Simulation summary

Formula & Case & Functional & Remark & Arrhenius desorption activation energy of the intact molecule at 250 °C [eV] & log10(k_des/s⁻¹) for molecular desorption at 150 °C & log10(k_des/s⁻¹) for molecular desorption at 250 °C & log10(k_des/s⁻¹) for molecular desorption at 350 °C \\
\hline
amorphous SiO₂ with 4.1×10¹⁴ OH/cm² & HfI4 adsorbed on a full inhibitor layer of (dimethylamino)trimethylsilane (bound by SiMe3(NMe2) + H* → SiC3H9* + C2H7N; 2.8 per nm²), less one molecule per cell,, slab cell with a surface area of 1.45 nm² & transition-state theory on optB88-vdW//r²SCAN+rVV10 & not checked against measurements; one patch of a glass that a learned potential made; the slab has a lower form; with estimated vibrations & 0.84 & 8.1 & 10.0 & 11.3 \\